Computed values

Sb4W5 (I4/m, No. 87)
functional: AM05
mean density of states in a window of roughly ±0.2 eV centred on E_F: 0.648 states/eV per atom

Ge3Ru7Si (P-6m2, No. 187)
functional: MACE-MPA-0 (machine-learned potential)
cell volume per atom: 14.7 Å³/atom

MnGaO3 (P63/mmc)
functional: SCAN+rVV10
remark: doubtful: it includes the strain energy of another functional's geometry
E_f: -2.06 eV per atom

AgCu4Nb (F-43m, No. 216)
functional: r²SCAN
cell volume per atom: 13.3 Å³/atom

In5GaP3Sb3 (P3m1)
functional: MACE-MPA-0 (machine-learned potential)
E_f: -0.12 eV per atom

HfSSe5V2 (P3m1, No. 156)
functional: rev-vdW-DF2
cell volume per atom: 21.0 Å³/atom

Mg2GeO4 (P-3m1)
functional: BLYP
electron effective mass m*: 0.38 m₀

ordered Mg0.4Hg0.6S (I-4m2, No. 119)
functional: PET-OMAD-S (machine-learned potential)
G_H: 15.67 GPa
Hill Young's modulus E_H: 43.07 GPa
stiffness matrix element C11: 85.12 GPa
stiffness matrix element C12: 38.04 GPa
stiffness matrix element C13: 51.29 GPa
stiffness matrix element C33: 63.89 GPa

CuPd2V (Fmmm, No. 69)
functional: optB86b-vdW
mean density of states in a window of roughly ±0.4 eV centred on E_F: 0.823 states/eV per atom
maximum spin magnetic moment on a single atom: 1.257 μ_B

MgSeSnTe (P63mc, No. 186), on the lattice of CdSnSeTe
functional: vdW-DF
orientationally averaged effective hole mass (harmonic average): 0.470 m₀

CH6BF4N3 (R3m, No. 160), at 1 GPa
functional: HSE06+D3
electron effective mass m*: 2.05 m₀

RbBr (R3m), on the lattice of RbCl
functional: HSE
average distance from each atom to its closest neighbor: 3.322 angstrom
⟨d_NN⟩ (Br site, 6-fold coordination): 3.333 angstrom

AcClFeO6 (P312, No. 149)
functional: HSE12
maximum spin magnetic moment on a single atom: 1.953 μ_B

perovskite F3MnTl, -1% uniaxial strain along [001]
functional: MACE-MPA-0 (machine-learned potential)
cell volume per atom: 16.1 Å³/atom

CaHfNa2Te4 (P2/m, No. 10), +2% biaxial strain in the (010) plane
functional: r²SCAN
energy relative to the unstrained structure: 4.735 meV atom⁻¹
avg. in-plane stress (+ = tension): 1.198 GPa

FeO6Sb2Sr (R3, No. 146)
functional: GGA-PBEsol
G_H: 23.26 GPa
Hill Young's modulus E_H: 61.95 GPa
stiffness matrix element C11: 136.0 GPa
stiffness matrix element C12: 96.95 GPa
stiffness matrix element C13: 41.52 GPa
stiffness matrix element C33: 47.76 GPa